A (110)-oriented surface of tetragonal Ti4TaAl5 in P4/mmm (4.0 Å film) was studied in DFT (PBEsol), where its density of states within about 0.2 eV of the Fermi level equals 1.750 states/eV per atom.